Computed values

(HF)₃(NF₃) (P1, no. 1) | r2SCAN+D3 | density: 1.86 g/cm³ | energy above competing phases: 16 meV/atom
VPt₈ (I4/mmm, no. 139) | r2SCAN meta-GGA | density: 19.87 g/cm³ | energy above competing phases: -31 meV/atom | cohesive energy: 5.86 eV/atom | states at Fermi level: 1.00 per eV per atom